1. bare TiN(100) vs. amorphous SiO₂ (4.1 OH nm⁻²), initial uptake of TiCl4 after the inhibitor acetic acid (100 Pa; a full layer wherever it stays), precursor partial pressure 10 Pa: transition-state theory on r2SCAN+rVV10 (no better than guessing on published processes) (remark: this method missed its lab check on sticking probabilities; first steps on ideal surfaces, not a film's selectivity; one patch of a glass that a learned potential made; the limits are for a further step that takes 1 s or no time; the slab has a lower form; this approach missed its lab check on selectivity; uptake on TiN(100) is rough) lower limit of the base-10 logarithm of the rate of uptake on TiN(100) relative to that on SiO₂ at 150 °C -3.1, lower limit of the base-10 logarithm of the rate of uptake on TiN(100) relative to that on SiO₂ at 250 °C -5.1, upper limit of log10 of the uptake rate on TiN(100) over that on SiO₂ at 150 °C 7.9, upper limit of log10 of the uptake rate on TiN(100) over that on SiO₂ at 250 °C 6.3